Computed values

PtAl$_4$B (I4$_1$/amd) | r²SCAN | bulk modulus B 134 GPa